CuScS2 (space group P3m1), ion: Cu, by: vacancy | the learned potential PET-MAD (on structures that it relaxed and DFT didn't) | migration barrier for Cu by vacancies, by a learned potential: 0.29 eV | migration barrier for Cu by vacancies in all three directions, by a learned potential: 2.97 eV
K2CuRhCl6 (space group C2/m), ion: Cu, by: vacancy | the learned potential PET-MAD (on structures that it relaxed and DFT didn't) | migration barrier for Cu by vacancies, by a learned potential: 1.78 eV